DFT results

When the (010) surface of Pb5SSe2Te2 (C2/m, monoclinic) (4.4 Å thin film) is calculated with r²SCAN, the γ_surf is 0.21 J/m^2.
We ran r2SCAN+SOC on PtIn2 (I4/mcm) and found that its enthalpy of formation is -0.45 eV per atom.
We ran PBEsol on ZrTi3Pd12 (P4/mmm, tetragonal) and found that its density of states within about 0.4 eV of the Fermi energy is 0.809 states/eV per atom.
We ran rev-vdW-DF2 on a (100)-oriented film of Y2Au2Pb (~8 Å thick) and found that its electron work function is 3.78 eV.
We ran r2SCAN+SOC on the (001) surface of TaNbC2 (I41/amd) (8.9 Å film) and found that its density of states within about 0.2 eV of the Fermi energy is 0.332 states/eV per atom.
We ran PBEsol on the (100) surface of KNaEuNbO5 (P4/nmm) (11.3 Å film) and found that its largest atomic spin magnetic moment is 6.090 μ_B.
We ran HSE06 on Fe at the Al position (Fe_Al) in Nb2WAlC2 (P63mc, hexagonal) (1 in every 8 substituted) and found that its density of states within about 0.4 eV of the Fermi energy is 0.274 states/eV per atom, its DOS spin polarization near EF is -2.10 %, its M_tot per cell is 3.088 μ_B and its largest atomic spin magnetic moment is 3.249 μ_B.
When FrK2F3 (P-3m1, trigonal) is calculated with PBEsol+SOC (remark: doubtful: it includes the strain energy of another functional's geometry), the enthalpy of formation is -2.64 eV per atom.
We ran r²SCAN on the (101) surface of Ti5AlSn2 (I4/mcm, tetragonal) (11.5 Å thin film) and found that its density of states within about 0.2 eV of the Fermi energy is 1.113 states/eV per atom.
In the lab, Ca3N2 (hexagonal) shows a formation enthalpy of -432 kJ/mol. We ran MACE-MPA-0+D3(BJ) (machine-learned potential) on β-calcium nitride and found that its enthalpy of formation is -0.95 eV per atom.
We ran HSE06 on the (100) surface of Pt4Pd3Sb (I4/mmm, tetragonal) (7.9 Å thin film) and found that its theoretical bandgap energy is 0.00 eV.
When Sn at the In position (Sn_In) (next to 2 As and 2 P) in In3Ga2P4As (I-4m2, tetragonal) (1 in every 9 substituted) is calculated with BEEF-vdW (remark: doubtful: it includes the strain energy of another functional's geometry), the substitution energy E_sub is 1.00 eV.
We ran r²SCAN on a neutral H vacancy (site 1 of 2) in HfSeH2 (R3m) (32-atom cell, from the pure elements) and found that its defect formation energy is 0.74 eV.
When Y4Zn3Sn (R-3m) is calculated with PBEsol, the density of states within about 0.4 eV of the Fermi energy is 0.699 states/eV per atom.
We ran r²SCAN on the (001) surface of gadolinium disulfide (P21/c, monoclinic) (3.9 Å thin film) and found that its γ_surf is 0.48 J/m^2.
We ran PBEsol on Ga at the Zn position (Ga_Zn) (site 2 of 3) in Mg3Cd2Zn3Se8 (Pm, monoclinic) (1 in every 6 substituted) (remark: doubtful: the moment doesn't fit the electron count, so bands are partly filled on this k-mesh) and found that its M_tot per cell is 0.659 μ_B and its largest atomic spin magnetic moment is 0.149 μ_B.
We ran BLYP on the (11-20) surface of Pt2Zn4AlSi (P-6m2, hexagonal) (6.3 Å thin film) and found that its density of states within about 0.2 eV of the Fermi energy is 0.331 states/eV per atom.
We ran HSE06 on the (001) surface of SrAu3Sn2 (C2/m, monoclinic) (13.2 Å thin film) (remark: doubtful: it includes the strain energy of another functional's geometry) and found that its γ_surf is 0.59 J/m^2.
Experimentally, bulk BaAl2S4 (cubic, Pa-3) has a band gap of 4.1 eV. We ran HSE06 on the (100) surface of barium thioaluminate (P4/nbm, tetragonal) (11.5 Å thin film) and found that its theoretical minimum direct band gap is 4.476 eV.
We ran LDA on the (100) surface of Hf2Ni2Zn3 (C2/m, monoclinic) (8.2 Å thin film) (remark: doubtful: it includes the strain energy of another functional's geometry) and found that its γ_surf is 2.56 J/m^2.
We ran HSE06 on Cs2KAu3C6 (C2/m, monoclinic) and found that its enthalpy of formation is 0.15 eV per atom.
When W2STe3 (P-3m1, trigonal) is calculated with SCAN, the theoretical gap between the highest occupied and lowest unoccupied levels is 0.092 eV.
When a (001)-oriented film of CaNiIn2 (~8 Å thick, outermost In replaced by Cd) is calculated with vdW-DF3-opt2, the electron work function is 4.12 eV.
When Hf at the vanadium position (Hf_V) (site 1 of 4) in ZrTi3V8 (P3m1, trigonal) (1 in every 24 substituted) is calculated with MACE-MPA-0 (machine-learned potential), the substitution energy E_sub is 1.00 eV.